transition-state theory on HSE06-D3(BJ)//r²SCAN+rVV10 predicts that the etch step (*O)2TiF2 + H2O(g) → (*O)TiF2(OH) + *OH (H2O breaking the Ti-O back bond; once the site has reacted with 1 HF; Ti in place of the reacting Si atom; the site also has a dative bond to *OH) on OH-terminated SiO2(101) (α-cristobalite, single silanols, 4.9 OH nm⁻²) (1.63 nm² supercell) (remark: r2SCAN+rVV10 missed its lab check on barriers) has a log base 10 of the number of barrier crossings per second per open site from the gas at 25 °C and 1 Torr of -4.4, a log base 10 of the number of barrier crossings per second per open site from the gas at 250 °C and 1 Torr of -1.8, a log base 10 of the number of barrier crossings per second per open site from the gas at 600 °C and 1 Torr of -0.3, a log10 of the forward rate constant (s⁻¹) at 25 °C, starting from the adsorbed reactant of -2.8, a log10 of the forward rate constant (s⁻¹) at 250 °C, starting from the adsorbed reactant of 3.6 and a log10 of the forward rate constant (s⁻¹) at 600 °C, starting from the adsorbed reactant of 7.1.
r²SCAN gives an O atom (bonded to 1 In and 2 Ga; 3.58 Å from the defect) at an O vacancy holding two H (charge 0; as two H on metals; the missing O was bonded to 2 In and 2 Zn; nearest metals Zn at 1.8 Å, Zn at 2.0 Å, In at 2.2 Å, Ga at 3.4 Å and Ga at 3.5 Å) in amorphous InGaZnO4 generated with a cooling rate of 270 K/ps (remark: not checked against measurements; a learned potential made the glass; includes a lasting rearrangement of the glass; with the core hole its sign may differ) a ΔEB(O 1s, initial state) with respect to the pristine-film O average of 0.04 eV and an initial-state ΔBE(O 1s) vs. the same atom without the defect of 0.28 eV.